Computed values

According to WC, the AuZr2(100) surface [I4/mmm] (d_slab = 5.0 Å) has a mean density of states in a window of roughly ±0.2 eV centred on E_F of 1.479 states/eV per atom.